First-principles data

formula, space group, system, method, remark, result
bare wurtzite ZnO(10-10), -, "Cl atom (in Cl2Ti; bonded to Ti, and to Zn of the surface) of the adsorbed product of the step TiCl3* → TiCl2* + Cl* (earlier: TiCl4 dissociates at its bond to Cl), coverage 0.75 per nm²", HSE06 ΔSCF on r²SCAN+rVV10 geometries, not checked against measurements; the product may have lower forms, Cl 2p3/2 BE shift (reference: Cl attached to Ti in TiCl4 vapor) -2.21 eV
RuTi, Pm-3m, "O interstitial (O_i), most stable site, O next to 2 Ru and 4 Ti", r²SCAN, -, "smallest ħω of the three localized O modes in a rigid host lattice 33 meV; O vibrational energy ħω (middle of three modes, frozen host lattice) 33 meV; highest of the three localised-mode energies of oxygen (frozen host) 101 meV"